First-principles data

Within r²SCAN+rVV10, the (010) surface of wolframite-type GaTaO4 [P2/c] (5.6 Å film) (remark: doubtful: the cells may differ in a second way, such as a distortion that only some of them made, so their differences needn't come from the stated change) is found to have an electron affinity (EA) of 3.52 eV.
The (100) surface of CaSnO3 [Pnma] (5.7 Å film) was studied in LDA, where its electron affinity (EA) equals 4.02 eV.
A free-standing 2D crystal of InSiTe3 was studied in r²SCAN, where its electron affinity (EA) equals 4.39 eV.
Within HSE06, a (100)-oriented ordered Cd0.8Zn0.2Te surface [I-4] (d_slab = 5.1 Å) is found to have an electron affinity (EA) of 3.49 eV.
A free-standing 2D crystal of Bi2O2BrI [P4mm] (thickness 1 layer) was studied in HSEsol (remark: doubtful), where its electron affinity (EA) equals 4.83 eV.
Within WC, the (010) surface of Mg6S5Se [C2/m] (11.1 Å film) is found to have an electron affinity (EA) of 3.35 eV.
Within LDA, a (100)-oriented ordered Sn0.25Si0.75 surface [Pmmn] (H-terminated 12.1 Å slab) is found to have an electron affinity (EA) of 3.78 eV.
The (100) surface of matlockite-type BaFI [P4/nmm] (11.5 Å film) was studied in HSE06@PBE, where its electron affinity (EA) equals 1.26 eV.
Within r²SCAN, a neutral Te antisite on the Se site (next to 3 Sb) in a sheet of BiSbTe2Se (20 atoms per supercell) (remark: doubtful) is found to have an electron affinity (EA) of 4.39 eV.
a (010)-oriented RbAgH2Br4 surface [I222] (d_slab = 12.1 Å) was studied in LDA, where its electron affinity (EA) equals 2.94 eV.
Within vdW-DF2, a (010)-oriented CuSnBiTe3 surface [P2_1/m] (d_slab = 8.5 Å) is found to have an electron affinity (EA) of 4.01 eV.
a (001)-oriented ordered Ge0.5Si0.5O2 surface [P2_1/c] (d_slab = 7.0 Å) was studied in HSE06@PBE, where its electron affinity (EA) equals 3.56 eV.
Within r²SCAN+D3(BJ)-ATM, a (110)-oriented β-BaZrF6 surface (d_slab = 9.5 Å) is found to have an electron affinity (EA) of 1.88 eV.
The (001) surface of HfVO4 [P21/c] (14.6 Å film) was studied in r²SCAN, where its electron affinity (EA) equals 4.75 eV.
The (100) surface of HgZnTe2 [Pmn21] (4.4 Å film) was studied in r²SCAN, where its electron affinity (EA) equals 3.50 eV.
Within r²SCAN+rVV10, a (100)-oriented CaHOF surface [Pmn2_1] (d_slab = 10.6 Å) is found to have an electron affinity (EA) of 1.18 eV.